First-principles data

Formula	Symmetry	Case	Theory	Remark	Result
bare Mo(110)	-	surface Mo atom (bonded to 10 Mo, and to P of the adsorbate; level with the adsorbate-free surface's top heavy atom; one of 2 alike) beside reacted PCl3 (split into P (on Mo) and 3 × Cl (on Mo)), coverage 0.89 per nm²	r²SCAN ΔSCF on r²SCAN+rVV10 geometries	its lab check passed, but had no case like this; other products may be lower	molybdenum 3d5/2 electron binding energy below the Fermi level after calibration against a single experimental peak 227.72 eV; molybdenum 3d5/2 core-electron binding energy shift (ΔCEBE) from the same level in the substrate -0.18 eV; Mo 3d5/2 XPS shift due to initial-state effects, measured from the substrate's own peak -0.15 eV; core-hole screening contribution to the Mo 3d5/2 BE shift relative to the substrate signal -0.03 eV
intermediate of the gas-phase silylation Rh(C2H4)2Cp + SiH4 → Rh(C2H4)2(SiH3) + CpH	-	singlet, whose only reacting bonds are the old Rh-C and the new Rh-Si	ωB97X-D3(BJ)	-	entropy relative to the separated reactants at 298 K and 1 bar -141.8 J/(mol K); length of the additional Rh-H bond between the two reactants 1.53 Å; MBO(Rh–H) for the additional bond between reactants 1 and 2 0.77; Hirshfeld charge of the first reactant fragment 0.15 e
3C-SiC	F-43m, No. 216	substitutional Ba impurity at the Si site (BaSi), charge +2, 4 unpaired electrons	HSE06 (partly with r²SCAN force constants) + T-matrix	not checked against measurements; the defect's scattering is probably a little low; a weak resonance can come from the cell's size; leaves out scattering by the defect's spin or reorientation	ν_res for phonon scattering 3.0 THz
clean monoclinic HfO2(-111) substrate after B2H6 adsorption	-	coverage 0.76 per nm², reacted: 1 of its B on 1 O, 3 of its H on 1 Hf, 1 of its B on 1 Hf, rearranged, and in the adsorbate 1 B-H bond opened	ωB97M-V//r²SCAN+rVV10	not checked against measurements; other products may be lower	energy of reactive adsorption from the gas phase, negative for exothermic adsorption -1.87 eV
cubic NiSi2	Fm-3m, No. 225	substitutional Au impurity at the Ni site (AuNi)	DFT-PBEsol	not checked against measurements	relaxation volume ΔV_rel 14.5 Å^3; strain derivative of the formation energy under tensile biaxial strain in the (001) plane -83 meV/%; strain derivative of the defect formation energy under uniaxial tension along [100] -24 meV/%
2H-WSe2	-	substitutional Cd impurity at the W site (CdW)	r²SCAN+rVV10 with HSE06 band edges	such peaks were too low in GaN	PL band maximum ħω_max for radiative capture of a CBM electron in charge state 0 1.00 eV
gaseous Fe(CO)3(NMe3)	-	name: tricarbonyl(trimethylamine)iron	ωB97M-V//ωB97X-D3(BJ)	not checked against measurements; a ground state's spin is unsure	adiabatic ionization energy 5.93 eV
CF2ICF2I → CF2ICF2 + I (gas phase)	-	parent molecule: tetrafluoro-1,2-diiodoethane	PBE0-D3(BJ)//ωB97X-D3(BJ)	not checked against measurements	dissociation energy at 0 K 2.06 eV
orthorhombic Sr2PbGe2	Cmmm, No. 65	r2SCAN structure, axes a < c < b	HSE06 + Boltzmann transport with a constant relaxation time	the same calculation in r2SCAN missed its lab check on Hall coefficients for a constant mean free path; a component's sign depends on the scattering that is assumed	normal Hall coefficient at 295 K (low field along a, negative for n-type conduction) 1.12 ×10⁻¹⁰ m³/C; ordinary RH at 295 K (H ∥ b, low-field limit, negative if electron-like) -0.452 ×10⁻¹⁰ m³/C; low-field ordinary Hall coefficient RH at 295 K for B ∥ c 3.19 ×10⁻¹⁰ m³/C; ordinary Hall coefficient R0 in the weak-field limit at 295 K, averaged over directions (negative for electron-like carriers) 1.29 ×10⁻¹⁰ m³/C
ZnO	-	Zn-vacancy-assisted migration of Zn-site Ni, path: the lowest for long-range travel within one plane, charge -2	DFT-HSE06	a rival form or path lies close; the supercell may bias an open shell's anisotropy; not checked against measurements	lowest eigenvalue of the saddle-point elastic dipole tensor relative to the orientation-averaged ground state (positive for lattice expansion) -10.3 eV; ΔP2 (ΔP1 ≤ ΔP2 ≤ ΔP3), principal values of the saddle-point elastic dipole minus the orientation-averaged ground-state dipole, positive = expansive -4.4 eV; largest eigenvalue of ΔPij = Pij(saddle) − ⟨Pij(ground state)⟩ averaged over orientations (positive for lattice expansion) -1.0 eV
O vacancy filled by one H in amorphous In-Ga-Zn oxide, In:Ga:Zn atomic ratio 10:1:1	-	charge -1, with H bonded to In at 1.97 Å, In at 2.01 Å, and 2.77 Å from the nearest O	DFT-r2SCAN	a learned potential made the glass; this method's wavenumbers just missed their lab check	highest-frequency H vibrational mode (harmonic) 1176 cm^-1; QTAIM charge of H -0.50 e
cubic Cu	Fm-3m, No. 225	suspended (110)-oriented film, 0.76 nm in thickness,, 6 atomic layers, with 5.5 O atoms/nm² adsorbed in an ordered layer on the top face	PBEsol on rescaled r²SCAN geometries	this method missed its lab check on elements' work functions	average work function of the top and bottom surfaces 5.04 eV
amorphous SiO2 with 4.1 OH per nm²	-	reaction Ru(tmm)(CO)3 → Ru(tmm)(CO)2* + CO (Ru(tmm)(CO)3 = tricarbonyl(trimethylenemethane)ruthenium) at a full inhibitor layer of pivalic acid (bound by tBuCOOH + OH* → C5H9O2* + H2O; 2.8 per nm²), 1.45 nm² cell	optB88-vdW//r²SCAN+rVV10	not checked against measurements; one patch of a glass that a learned potential made; the slab has a lower form	ΔETS (vs. separated reactants) 1.67 eV; ETS − EIS, with the adsorbed state as initial state (IS) 2.55 eV; transition-state energy difference between the inhibited and uninhibited surfaces (inhibited − uninhibited, each at its best site) 0.96 eV; reaction energy before product desorption, relative to the separated reactants 1.46 eV; overall reaction energy, separated reactants to separated products 1.43 eV
rhombohedral AlF3	-	substitutional Fe impurity at the Al site (FeAl)	r²SCAN with HSE06 band edges	a further charge may be stable; this method missed its lab check	lower limit of the stable charge states -1 e
SiHMe3 adsorbed on bare α-Al2O3(0001)	-	coverage 0.73 per nm², reacted: split into SiC2H7 (on Al and O) and CH3 (on Al), 1 Si-C bond opened	ωB97M-V//r²SCAN+rVV10	not checked against measurements; other products may be lower	energy of reactive adsorption from the gas phase, negative for exothermic adsorption -1.29 eV
Mo–O bond cleavage in MoO2(OH)-OMoO2OH (a cluster model of MoO3) by H2PO4⁻ in aqueous solution	-	3 further explicit waters, etchant at 1 mol/L, a path on which the metal first binds the new group	LC-ωPBE-D3(BJ)/SMD//B3LYP-D4	this method missed its lab check; includes the metal's uptake of water; the metal may hold too few waters; forms with a further bridge, which can be much lower, were left out	Gibbs free energy of the reactant complex relative to the separated reactants at 25 °C -34.5 kJ mol⁻¹; Gibbs energy of activation for TS1 measured from the separated reactants (Mo-O formation and H transfer, 25 °C) -32.7 kJ mol⁻¹; Gibbs free energy change from the separated reactants to the bond-intact intermediate bearing a new non-water ligand on the metal center at 25 °C -46.3 kJ mol⁻¹; Gibbs free energy change from the separated reactants to the product complex at 25 °C -29.9 kJ mol⁻¹
beta-Si3N4	P63/m	O on N's site, charge -2, spin 1/2, on the N site with 3 Si at a mean 1.74 Å, about C1 symmetry, nucleus: O with 2 Si at 1.65 to 1.68 Å, part of the defect, 1.65 Å from the atom with the most spin	DFT-HSE06	this charge is never the stable one	isotropic hyperfine interaction with the oxygen-17 nucleus -6.45 MHz; axial component of the ¹⁷O hyperfine tensor, (A∥ − A_iso)/2 -7.94 MHz; electric quadrupole interaction constant eQV_zz/h of O-17 -2.83 MHz; EFG asymmetry (Vxx − Vyy)/Vzz 0.58; spin density integrated over the atom's Voronoi cell 0.051 electrons; s-projected spin magnetization within the atom's PAW sphere 0.001 electrons
H_i in a-Sn-Zn-O (Sn:Zn = 1:2)	-	charge -1, with H bonded to Zn at 1.61 Å, Sn at 2.04 Å, and 2.56 Å from the nearest O	DFT-r2SCAN	a learned potential made the glass; this method's wavenumbers just missed their lab check	highest-frequency H vibrational mode (harmonic) 1596 cm^-1; QTAIM charge of H -0.44 e
Si(100)-(2×1):H with one H on each dimer atom	-	etch step (*Si)2(*SiH)SiH + HBr(g) → (*Si)2(*SiH)SiBr + H2(g) (HBr replacing H), 1.18 nm² cell	ωB97M-V//r²SCAN+rVV10 with a CCSD(T) cluster correction	r2SCAN+rVV10 missed its lab check on barriers	forward activation barrier starting from the adsorbed reactant 1.36 eV; apparent activation barrier relative to the separated reactants 1.17 eV; transition-state energy relative to the adsorbed products 2.09 eV; highest overall barrier between any state and a later state, with the desorption step counted 1.36 eV
non-polar orthorhombic (Pbcn) HfO2 with Cd on 3.12% of the cation sites and compensating vacancies on 1.56% of the O sites	-	stress-free, one quasi-random Hf31CdO63 cell	HSE06 on r²SCAN+rVV10 geometries	not checked against measurements	shift of the highest occupied level from its position in the polar Pca2_1 phase, using anion alignment -0.10 eV; ΔEC relative to the polar Pca21 phase (aligned at the anions) -0.16 eV
cubic CaF2	-	H–O complex (H_i–O_F), charge 0, atom: F with 4 Ca at 2.33 to 2.43 Å and 1 O at 2.69 Å, 2.3 Å from the defect	HSE06 ΔSCF on r²SCAN geometries	such values missed their lab check, which had only other elements	F 1s core-electron binding energy shift (ΔCEBE) relative to the pristine lattice -0.18 eV
Ti substituting for W at the (114)[1-10] symmetric tilt grain boundary in C11b WSi2	-	substituting on the most open W site, one solute atom per 0.82 nm²	DFT-r2SCAN	not checked against measurements	segregation energy from substitutional solution in the WSi2 bulk (negative when the solute is bound) -0.46 eV
transition state of the gas-phase ligand exchange MoF6 + SiH3N(CH3)2 → Mo(N(CH3)2)F5 + SiH3F	-	singlet path	ωB97X-D3(BJ)	-	bond-forming Si···F distance 1.77 Å; Mayer bond order between the bond-forming Si and F atoms 0.64
solid Ni(C12H28NP2Te)2 (C12H28NP2Te has SMILES CC(C)P(N=P([Te-])(C(C)C)C(C)C)C(C)C)	-	molecular crystal, space group P-1, 1 formula unit per primitive cell	r²SCAN-D4//rev-vdW-DF2	the same calculation in rev-vdW-DF2 missed its lab check on differences between like compounds; melting and decomposition are ignored; this method overstates metal-organics' vapor pressures, on average over tenfold	log10 of the vapor pressure in Pa at 25 °C -9.6; log10 of the vapor pressure in Pa at 225 °C 2.6; log10 of the vapor pressure in Pa at 275 °C 4.2; log10 of the vapor pressure in Pa at 325 °C 5.5; solid–vapour equilibrium temperature at 1 Torr 486 K